Calculated properties

hexagonal Ta2AlC [P6_3/mmc], iron atom occupying a tantalum lattice site (FeTa) by r2SCAN -> Bader charge of Fe 0.49 e, magnetic moment of Fe 2.87 μB, relaxation volume -3.2 Å³, shortest Fe-C distance 2.13 Å
tetragonal TiTaN2 [I4_1/amd], iron atom occupying a nitrogen lattice site (FeN), ordered phase of the alloy by r2SCAN -> Bader charge of Fe -1.61 e, magnetic moment of Fe 0 μB, relaxation volume 9.9 Å³, shortest Fe-Ti distance 2.16 Å, shortest Fe-Ta distance 2.25 Å